{"compound": "Nb4NiGa", "space_group": "P4/mcc", "method": "r2SCAN", "electrons per atom (filled shells, Ga 4p)": 2.4, "band centre from the Fermi level (filled shells, Ga 4p) [eV]": -2.94}
{"compound": "ZrNiCuAl", "space_group": "F-43m", "method": "r2SCAN", "electrons per atom (filled shells, Zr 4d)": 3.3, "band centre from the Fermi level (filled shells, Zr 4d) [eV]": -2.60, "electrons per atom (filled shells, Ni 3d)": 8.9, "band centre from the Fermi level (filled shells, Ni 3d) [eV]": -1.95, "electrons per atom (filled shells, Cu 3d)": 9.7, "band centre from the Fermi level (filled shells, Cu 3d) [eV]": -3.53}
{"compound": "Zr2NiP", "space_group": "P2_1/m", "method": "r2SCAN", "electrons per atom (filled shells, Zr 4d)": 3.1, "band centre from the Fermi level (filled shells, Zr 4d) [eV]": -2.14, "electrons per atom (filled shells, Ni 3d)": 8.8, "band centre from the Fermi level (filled shells, Ni 3d) [eV]": -2.38, "electrons per atom (filled shells, P 3p)": 3.8, "band centre from the Fermi level (filled shells, P 3p) [eV]": -4.29}
{"compound": "Rb7CuAu4O2", "space_group": "Immm", "method": "r2SCAN", "electrons per atom (filled shells, O 2p)": 5.3, "band centre from the valence band top (filled shells, O 2p) [eV]": -2.15}
{"compound": "Zr6Rh7Ga16", "space_group": "Fm-3m", "method": "r2SCAN", "electrons per atom (filled shells, Ga 4p)": 2.1, "band centre from the Fermi level (filled shells, Ga 4p) [eV]": -3.61}
{"compound": "LaPdCu4", "space_group": "F-43m", "method": "r2SCAN", "electrons per atom (filled shells, Cu 3d)": 9.7, "band centre from the Fermi level (filled shells, Cu 3d) [eV]": -3.15}
{"compound": "C13H8BrClFNO", "space_group": "P-1", "method": "r²SCAN+rVV10", "electrons per atom (filled shells, N 2p)": 3.5, "band centre from the valence band top (filled shells, N 2p) [eV]": -4.27, "electrons per atom (filled shells, Br 4p)": 5.0, "band centre from the valence band top (filled shells, Br 4p) [eV]": -2.66, "electrons per atom (filled shells, Cl 3p)": 5.1, "band centre from the valence band top (filled shells, Cl 3p) [eV]": -3.50}
{"compound": "Zr2AsSe2", "space_group": "R-3m", "method": "r²SCAN+rVV10", "electrons per atom (filled shells, Zr 4d)": 2.9, "electrons per atom (filled shells, As 4s)": 1.5, "band centre from the Fermi level (filled shells, As 4s) [eV]": -11.99, "electrons per atom (filled shells, As 4p)": 3.8, "band centre from the Fermi level (filled shells, As 4p) [eV]": -4.06, "electrons per atom (filled shells, Se 4p)": 4.5}
{"compound": "Pd3PtAu", "space_group": "P21/c", "method": "r2SCAN", "electrons per atom (filled shells, Pd 4d)": 9.3, "band centre from the Fermi level (filled shells, Pd 4d) [eV]": -2.45, "electrons per atom (filled shells, Pt 5d)": 9.0, "band centre from the Fermi level (filled shells, Pt 5d) [eV]": -2.91, "electrons per atom (filled shells, Au 5d)": 9.7, "band centre from the Fermi level (filled shells, Au 5d) [eV]": -4.09}
{"compound": "LaMg2AuGa", "space_group": "I4mm", "method": "r2SCAN", "electrons per atom (filled shells, Ga 4s)": 1.4, "band centre from the Fermi level (filled shells, Ga 4s) [eV]": -6.10, "electrons per atom (filled shells, Ga 4p)": 3.1, "band centre from the Fermi level (filled shells, Ga 4p) [eV]": -1.63}
{"compound": "C15H17FN2O2", "space_group": "P-1", "method": "r²SCAN+rVV10", "electrons per atom (filled shells, N 2p)": 3.2, "band centre from the valence band top (filled shells, N 2p) [eV]": -5.31, "electrons per atom (filled shells, F 2p)": 5.2, "band centre from the valence band top (filled shells, F 2p) [eV]": -6.47}
{"compound": "RbMgAsO4·6H2O", "space_group": "Pmn2_1", "method": "r²SCAN+rVV10", "electrons per atom (filled shells, Rb 4p)": 6.0, "band centre from the valence band top (filled shells, Rb 4p) [eV]": -8.34, "electrons per atom (filled shells, H 1s)": 0.4, "band centre from the valence band top (filled shells, H 1s) [eV]": -6.28, "electrons per atom (filled shells, As 4s)": 0.5, "band centre from the valence band top (filled shells, As 4s) [eV]": -7.65}
{"compound": "Ba4InIr3O12", "space_group": "C2/m", "method": "r2SCAN", "electrons per atom (filled shells, Ir 5d)": 6.6, "band centre from the Fermi level (filled shells, Ir 5d) [eV]": -4.21, "electrons per atom (filled shells, O 2p)": 5.0, "band centre from the Fermi level (filled shells, O 2p) [eV]": -3.77}
{"compound": "HfZrCoIr", "space_group": "F-43m", "method": "r2SCAN", "electrons per atom (filled shells, Hf 5d)": 3.0, "band centre from the Fermi level (filled shells, Hf 5d) [eV]": -3.09, "electrons per atom (filled shells, Zr 4d)": 3.1, "band centre from the Fermi level (filled shells, Zr 4d) [eV]": -3.04, "electrons per atom (filled shells, Co 3d)": 7.7, "band centre from the Fermi level (filled shells, Co 3d) [eV]": -2.68}
{"compound": "LaRhIrGa2", "space_group": "I-4m2", "method": "r2SCAN", "electrons per atom (filled shells, Ir 5d)": 8.0, "band centre from the Fermi level (filled shells, Ir 5d) [eV]": -2.69, "electrons per atom (filled shells, Ga 4s)": 1.1, "band centre from the Fermi level (filled shells, Ga 4s) [eV]": -7.08, "electrons per atom (filled shells, Ga 4p)": 2.1, "band centre from the Fermi level (filled shells, Ga 4p) [eV]": -3.02}
{"compound": "YTi2", "space_group": "Cmcm", "method": "r2SCAN", "electrons per atom (filled shells, Y 4d)": 2.2, "band centre from the Fermi level (filled shells, Y 4d) [eV]": -1.26, "electrons per atom (filled shells, Ti 3d)": 2.9, "band centre from the Fermi level (filled shells, Ti 3d) [eV]": -0.99}